First-principles data

HSE06 predicts that SrZnSn2O6 in R3 has a net moment of 0.00 μB/atom.
PBEsol gives HfNb6Mo5 in P4/mmm a net moment of 0.00 μB/atom.
r²SCAN+rVV10 gives MoTe3O9 in P31c a net moment of 0.00 μB/atom.
r²SCAN+rVV10 predicts that Pd5TlAs in P4/mmm has a net moment of 0.00 μB/atom.
r²SCAN+rVV10 gives AgPbBi3Te3 in Pm-3m a net moment of 0.00 μB/atom.
r²SCAN+rVV10 gives InSiTe3 in R-3 a net moment of 0.00 μB/atom.
r²SCAN predicts that LiHf3N4 in I4/mmm has a net moment of 0.00 μB/atom.
HSE06 gives Pt2SnO6 in Pm a net moment of 0.00 μB/atom.
r²SCAN predicts that Cs3Pt3In5 in P-6m2 has a net moment of 0.00 μB/atom.
r²SCAN+rVV10 gives VCrB8 in P2/m a net moment of 0.00 μB/atom.
r²SCAN+rVV10 gives ThZr6Ni7In3PbBi3 in R3 a net moment of 0.00 μB/atom.
HSE06 gives Ca2ZnSiTe in P63/mmc a net moment of 0.00 μB/atom.
HSE06 predicts that SrCdSnGeO6 in R3 has a net moment of 0.00 μB/atom.
r²SCAN+rVV10 predicts that CaLa3Te4 in Pm-3m has a net moment of 0.00 μB/atom.
PBEsol gives Mo3O7F2 in Amm2 a net moment of 0.00 μB/atom.
PBEsol predicts that Cs2K3O in Immm has a net moment of 0.00 μB/atom.
r²SCAN gives YZn2Ga in Cmcm a net moment of 0.00 μB/atom.
r²SCAN predicts that Au3Sn4 in R-3m has a net moment of 0.00 μB/atom.
r²SCAN gives Sc2Ti5Ge2N10 in P-3m1 a net moment of 0.00 μB/atom.
r²SCAN gives Mg2Hf3TiCo2Ni4Sb6 in P3m1 a net moment of 0.00 μB/atom.
r²SCAN+U predicts that CaVP4O12 in C2/c (remark: the magnetic order is undecided) has a net moment of 0.17 μB/atom.
r²SCAN+rVV10 predicts that K2PrSbS4 in P2/c (remark: 4f moments left out) has a net moment of 0.00 μB/atom.
r²SCAN+rVV10 predicts that Sc4OsCl4 in C2/c has a net moment of 0.00 μB/atom.
r²SCAN+rVV10 predicts that Mg3W3Si4O10S6F2 in P-1 has a net moment of 0.00 μB/atom.